Calculated properties

r2SCAN+rVV10 gives a C atom (in CH3; bonded to 3 H, and to 3 Co of the surface) of the adsorbed product of the step GaMe3 → GaMe2* + Me* on pristine cobalt (0001) substrate (surface concentration Γ = 1.19 nm⁻²) (remark: the product may have lower forms) an interatomic distance between bonded C and H atoms of 1.11 angstrom, a d_min(C_ads–Co_surf) of 2.16 angstrom, a maximum bond length r_max(C–Co_surf) of 2.17 angstrom and a z − z(top heavy atom of the adsorbate-free surface) of 1.7 angstrom.